| Crystal | Case | Functional | Remark | ¹⁷O quadrupolar coupling constant C_Q [MHz] |
|---|---|---|---|---|
| In2O3 in the amorphous phase | O atom (bonded to 3 In; to 4 In without the defect; 3.06 Å from the defect) at an O vacancy holding one H (charge +1; as H on metal; the missing O was bonded to 4 In; nearest metals In at 2.0 Å, In at 2.3 Å, In at 2.4 Å, In at 2.8 Å and In at 4.0 Å) | LAK on r²SCAN geometries | such values missed their lab check; a learned potential made the glass | 4.65 |